First-principles data

monoclinic As2Se3 [P21/c], Sn on As's site, on the 4e site with 3 Se neighbours at a mean 2.42 Å by HSE06 (remark: a charge may not be stable; not checked against measurements) -> ε(1+/0) − E_v 0.74 eV, E_c − ε(1+/0) 1.31 eV, ε(0/1−) − E_v 0.85 eV, E_c − ε(0/1−) 1.21 eV
Pd2Si [P-62m], interstitial Pd, in an open site, not as a dumbbell, lowest such form found by r2SCAN (remark: the crystal distorts easily, so it may depend on the cell) -> ΔV_rel, 108-site supercell 18.0 Å^3, Bader charge of the Pd interstitial -0.41 e
perovskite-type SrTiO₃/LaScO₃ superlattice with (110) interfaces, 1 and 1 cation planes in turn, stress-free, space group P21, pseudocubic axes a ≤ b by r2SCAN+rVV10 (remark: not checked against measurements; the cell is polar, so this may be a frozen ferroelectric's response; omits the quantum motion that keeps real SrTiO3 non-polar) -> formal-charge ionic polarization 10.0 μC/cm²
third transition state in the aqueous cleavage of the Ge-Ge bond of Ge(OH)3-GeH3 (a cluster model of germanium) by F⁻, 3 further explicit waters, etchant at 1 mol/L, associative path; at this point: H transfer by B3LYP-D4/C-PCM -> Ge(central)–Ge(leaving) bond length 4.095 Å, imag. freq. (abs. value) 1333 cm^-1
ferroelectric LiNbO3 [R3c], interstitial Cr by r2SCAN with HSE06 band edges (remark: a lower state may be missing; the guest may have taken a host atom's site; a further charge may be stable) -> highest stable charge state 6 e
clean surface of Al₂O₃ in the amorphous phase, Cl atom (in Cl2Si; bonded to Si; one of 2 alike) of reacted SiCl4 (split into Cl2Si (on O) and 2 × Cl (on Al)), coverage 0.90 per nm² by r2SCAN ΔSCF on r2SCAN+rVV10 geometries (remark: its lab check passed, but had no case like this; one small patch, and a learned potential made the glass; other products may be lower) -> binding energy E_b of the chlorine 2p3/2 level with respect to the vacuum level of the surface without adsorbates (calibrated to one measured line) 206.52 eV
wurtzite Al₀.₇₅Sc₀.₂₅N doped with 16.7% Y on the cation sites, (0001) film at +2% biaxial strain, one quasi-random Al28Sc12Y8N48 cell, lowest unconstrained path found for polarization reversal in 48 formula units by r2SCAN+rVV10 (remark: not checked against measurements) -> energy barrier for polarization reversal 37.6 meV per formula unit
gaseous MoCp(NH2)2, name: diamido(cyclopentadienyl)molybdenum by ωB97M-V//ωB97X-D3(BJ) (remark: a ground state's spin is unsure) -> N 2p character of the vertically ionized orbital 48 %, Mo 4d character of the vertically ionized orbital 46 %, C 2p character of the vertically ionized orbital 4 %, r.m.s. radius of the orbital that loses an electron on vertical ionisation 1.7 Å
regular near-interface Si-Si bond in a nitrided-SiO₂/Si(001) stack, 1.2 Å into the Si from interface 1, total charge 0, reaction: Si-Si + HF → Si-F + H-Si by r2SCAN+rVV10 (remark: one path at one site in one model; not checked against measurements) -> E_TS − E_IS 1.50 eV, reverse energy barrier 1.75 eV, reaction energy -0.26 eV
1T-HfS₂ [P3̄m1], C incorporated on the S sublattice (C_S) by r2SCAN+rVV10 -> d_min(C–S), q = +2 1.86 Å, C displacement from the ideal lattice site, charge state +2 2.14 Å, d_min(C–S), q = +1 1.80 Å, C displacement from the ideal lattice site, charge state +1 1.51 Å, d_min(C–Hf), q = -2 2.07 Å, C displacement from the ideal lattice site, charge state -2 0.50 Å
bond scission of adsorbed SiF₃CH₃ that gives CH₃* and SiF₃* on the Si-terminated (111) surface of CoSi₂ by r2SCAN+rVV10//rev-vdW-DF2 (remark: the same calculation in rev-vdW-DF2 missed its lab check) -> transition-state energy relative to the adsorbed reactant 2.01 eV, E_a,app (from the gas-phase reactant) 1.71 eV
Si(100)-(2×1), with one OH and one H on each dimer, and every OH on the same side of the row, surface O atom (bonded to H and Si; level with the surface's top heavy atom; one of 4 alike) by r2SCAN ΔSCF on r2SCAN+rVV10 geometries -> binding energy E_b of the oxygen 1s level with respect to the vacuum level on a scale anchored to one measured peak 536.60 eV
nitrogen substituting for oxygen in amorphous indium gallium zinc oxide (In:Ga:Zn = 5:1:3), at an O site originally bonded to Zn at 1.91 Å, Zn at 1.99 Å, In at 2.25 Å by r2SCAN (remark: a learned potential made the glass; not checked against measurements, and a related check on crystals missed; a single hole may be bound too weakly; one site in one model) -> effective correlation energy U_eff -0.13 eV
corundum-type Ga₂O₃, Hf incorporated on the Ga sublattice (Hf_Ga), charge +1, no free-carrier scattering, 1e20 defects/cm³ by r2SCAN + T-matrix and Boltzmann transport (remark: this method missed its lab check on dopants that give free carriers) -> mean rate of pure mass-difference scattering of phonons by defects at 1.5 THz 0.83 ns⁻¹, mean rate of pure mass-difference scattering of phonons by defects at 2 THz 3.9 ns⁻¹, mean rate of pure mass-difference scattering of phonons by defects at 3 THz 85 ns⁻¹, mean rate of pure mass-difference scattering of phonons by defects at 4 THz 64 ns⁻¹, mean rate of pure mass-difference scattering of phonons by defects at 6 THz 42 ns⁻¹, mean rate of pure mass-difference scattering of phonons by defects at 8 THz 40 ns⁻¹
InGaZnO₄ in the amorphous phase, O atom (bonded to 1 In, 1 Ga and 2 Zn; 2.68 Å from the defect) at interstitial H (charge -1; as H on metal; nearest metals Ga at 1.7 Å, Zn at 1.7 Å, Zn at 2.8 Å, Ga at 3.1 Å and Zn at 3.2 Å) by r2SCAN (remark: such values missed their lab check; a learned potential made the glass; usually not the lowest form at this charge) -> C_Q(¹⁷O) -1.91 MHz, electric field gradient asymmetry parameter 0.58
loss of one O atom from adsorbed HCOO to the Cu(111) surface, leaving HCO* and O* by optB88-vdW//rev-vdW-DF2 (remark: the same calculation in rev-vdW-DF2 missed its lab check) -> transition-state energy relative to the adsorbed reactant 1.99 eV